DFT results

TiRuV2O6 (R3)
functional: DFT-LDA
remark: doubtful: it includes the strain energy of another functional's geometry
E_mix (ref. TiVO3 and RuVO3, both R3c): 29.45 meV atom⁻¹